DFT results

With rev-vdW-DF2, we obtain for Ti(OMe)4 adsorbed on bare RuAl(110) (coverage 1.00 per nm², intact) a shortest bond from adsorbate Ti to surface Ru of 2.40 Å.